HSEsol gives ZrNiCuIn in F-43m a min. optical phonon freq. at Γ (imag. as negative) of 128.7 1/cm.